Computed values

Within PBE0-D3(BJ)//ωB97X-D3(BJ), dissociative electron ionisation of an isolated NCl₃ molecule into NCl₂⁺, atomic chlorine and 2 outgoing electrons (remark: not checked against measurements) is found to have a thermochemical threshold energy at 0 K of 11.46 eV.

the gas-phase dissociative ionization e⁻ + CoCl2(OMe2) → CoCl(OMe2)⁺ + Cl + 2 e⁻ was studied in PBE0-D3(BJ)//ωB97X-D3(BJ) (remark: not checked against measurements), where its thermochemical threshold energy at 0 K equals 10.90 eV.

Within B2GP-PLYP-D3(BJ)//ωB97X-D3(BJ), the gas-phase dissociative electron attachment e⁻ + GaMe2(O2CH) → GaMe2⁻ + O2CH (remark: not checked against measurements) is found to have a thermochemical threshold energy at 0 K of 4.32 eV.

Within r2SCAN-D4//ωB97X-D3(BJ), dissociative electron ionisation of an isolated WCl₄Br molecule into WCl₄⁺, atomic bromine and 2 outgoing electrons (remark: not checked against measurements) is found to have a thermochemical threshold energy at 0 K of 10.27 eV.